[r2SCAN+SOC] LaCuPdSb2 [#67], Bi-on-Sb substitution (Bi_Sb) (4-fold site), 1 out of 12: D(E) averaged from about 0.4 eV below to about 0.4 eV above EF = 0.387 states/eV per atom
[DFT-r2SCAN] TiMo [#59], neutral Ti vacancy (V_Ti) (next to 8 Mo and 6 Ti), calculated in a cell of 32 atoms: D(E) averaged from about 0.4 eV below to about 0.4 eV above EF = 1.023 states/eV per atom
[WC] AgCuAl6 [#225], Co-on-Cu substitution (Co_Cu), 1 out of 4: D(E) averaged from about 0.4 eV below to about 0.4 eV above EF = 0.402 states/eV per atom
[DFT-PBEsol] Co3Pt2NiSi3 [#156], In-on-Si substitution (In_Si) (next to 7 Co and 1 Pt), 1 out of 12: D(E) averaged from about 0.4 eV below to about 0.4 eV above EF = 0.847 states/eV per atom
[r2SCAN+rVV10] TaW6Mo [#65], Pb-on-Mo substitution (Pb_Mo), 1 out of 4: D(E) averaged from about 0.4 eV below to about 0.4 eV above EF = 0.423 states/eV per atom
[optPBE-vdW] La2NiAl4Ge2 [I4/mmm]: D(E) averaged from about 0.4 eV below to about 0.4 eV above EF = 0.471 states/eV per atom
[v2-sregTM] Sr2TiTaO6 [Fm-3m], Sc substituting for Sr, 1 in 8 (remark: doubtful: the cell's symmetry or starting geometry may have kept it from a lower structure): D(E) averaged from about 0.4 eV below to about 0.4 eV above EF = 0.366 states/eV per atom
[rVV10] YPt2Al3 [#191]: D(E) averaged from about 0.4 eV below to about 0.4 eV above EF = 0.401 states/eV per atom
[DFT-PBEsol] TaIr3Al2 [#123], neutral Ir vacancy (V_Ir) (13-fold site), calculated in a cell of 24 atoms: D(E) averaged from about 0.4 eV below to about 0.4 eV above EF = 0.347 states/eV per atom
[DFT-HSE06] L12 PtCu3, Zr-on-Cu substitution (Zr_Cu), 1 out of 24: D(E) averaged from about 0.4 eV below to about 0.4 eV above EF = 0.203 states/eV per atom
[DFT-r2SCAN] Hf6Zr2N [Fm-3m]: D(E) averaged from about 0.4 eV below to about 0.4 eV above EF = 0.994 states/eV per atom
[DFT-r2SCAN] rock-salt CrN [Fm-3m], Al substituting for Cr, 12.5% Al (remark: not the ground state): D(E) averaged from about 0.4 eV below to about 0.4 eV above EF = 0.370 states/eV per atom, spin polarisation near the Fermi level = 83.41 %, net spin magnetization integrated over the cell = 20.71 μB, maximum local spin moment = 2.656 μB
[HISS] Hf2ZrNbS8 [#6], neutral S self-interstitial (S_i), calculated in a cell of 24 atoms: D(E) averaged from about 0.4 eV below to about 0.4 eV above EF = 0.016 states/eV per atom
[r2SCAN+rVV10] Sc3Ni4Ge4 [#71], neutral Sc vacancy (V_Sc) (6-fold site), calculated in a cell of 33 atoms (remark: doubtful: the average over energy may be far from the value at the Fermi level itself, and can even change the other way): D(E) averaged from about 0.4 eV below to about 0.4 eV above EF = 0.505 states/eV per atom
[DFT-HSE06] La3YSb3Bi [#71] (remark: doubtful: the average over energy may be far from the value at the Fermi level itself, and can even change the other way): D(E) averaged from about 0.4 eV below to about 0.4 eV above EF = 0.093 states/eV per atom
[HSEsol] In4Se3S2 [#12], Si-on-In substitution (Si_In) (next to 3 S and 3 Se), 1 out of 12: D(E) averaged from about 0.4 eV below to about 0.4 eV above EF = 0.179 states/eV per atom
[DFT-r2SCAN] MAX-phase Mo2GaC: D(E) averaged from about 0.4 eV below to about 0.4 eV above EF = 0.547 states/eV per atom
[DFT (LDA)] SrMg4La [#216]: D(E) averaged from about 0.4 eV below to about 0.4 eV above EF = 0.879 states/eV per atom
[TM] TiTaTe [#129]: D(E) averaged from about 0.4 eV below to about 0.4 eV above EF = 0.687 states/eV per atom
[SOGGA11] CaCu2Bi2O4Se2 [#139], neutral Bi vacancy (V_Bi), calculated in a cell of 33 atoms: D(E) averaged from about 0.4 eV below to about 0.4 eV above EF = 0.713 states/eV per atom
[DFT (LDA)] Pt16BiSb [#12]: D(E) averaged from about 0.4 eV below to about 0.4 eV above EF = 1.010 states/eV per atom
[DFT (LDA)] Mg5Sc4 [#139], In-on-Mg substitution (In_Mg) (next to 8 Mg and 4 Sc), 10% In doping: D(E) averaged from about 0.4 eV below to about 0.4 eV above EF = 0.939 states/eV per atom
[MS-PBEl] Ti8CO4 [#115], neutral Ti self-interstitial (Ti_i), calculated in a cell of 26 atoms: D(E) averaged from about 0.4 eV below to about 0.4 eV above EF = 0.549 states/eV per atom
[DFT-r2SCAN] Ba2Ga3Ge [#191]: D(E) averaged from about 0.4 eV below to about 0.4 eV above EF = 0.420 states/eV per atom, E_mix (ref. BaGa2 and BaGe2, both P6/mmm) = -65.76 meV/atom
[rVV10] Mg6ZnGa [#139], Tl-on-Ga substitution (Tl_Ga), 1 out of 5 (remark: doubtful): D(E) averaged from about 0.4 eV below to about 0.4 eV above EF = 0.376 states/eV per atom
[DFT-r2SCAN] HfW2MoSi8 [#69], Al-on-Si substitution (Al_Si) (next to 1 Mo, 5 Si and 4 W), 1 out of 16: D(E) averaged from about 0.4 eV below to about 0.4 eV above EF = 0.293 states/eV per atom
[DFT-HSE06] ScFeCo2C [#123]: D(E) averaged from about 0.4 eV below to about 0.4 eV above EF = 0.205 states/eV per atom, spin polarisation near the Fermi level = -14.33 %, maximum local spin moment = 2.522 μB
[AM05] La2AgAl7 [#115], neutral Al vacancy (V_Al) (site 3 of 5), calculated in a cell of 40 atoms: D(E) averaged from about 0.4 eV below to about 0.4 eV above EF = 0.335 states/eV per atom
[r2SCAN+D3(BJ)-ATM] In4Ga3Te6Se [#2]: D(E) averaged from about 0.4 eV below to about 0.4 eV above EF = 0.425 states/eV per atom
[GAM] Hf4N5 [#87], neutral Hf vacancy (V_Hf), calculated in a cell of 36 atoms: D(E) averaged from about 0.4 eV below to about 0.4 eV above EF = 0.003 states/eV per atom
[DFT (LDA)] YPdAs [#129]: D(E) averaged from about 0.4 eV below to about 0.4 eV above EF = 0.159 states/eV per atom
[DFT-HSE06] RhCo8S8 [#139]: D(E) averaged from about 0.4 eV below to about 0.4 eV above EF = 0.345 states/eV per atom